DFT results

Crystal; Case; Theory; Remark; Cu 2p3/2 core-level binding energy relative to EF (calibrated against one experimental peak) [eV]; Binding energy offset of the copper 2p3/2 photoemission peak from the substrate's own peak [eV]
bare Cu(111); "surface Cu atom (bonded to 9 Cu, and to Cl of the adsorbate; 0.2 Å above the adsorbate-free surface's top heavy atom; one of 3 alike) beside intact adsorbed InCl3, coverage 1.14 per nm²"; RPBE ΔSCF on r²SCAN+rVV10 geometries; "its lab check passed, but had no case like this; at best metastable, as a reacted form is lower"; 932.45; -0.36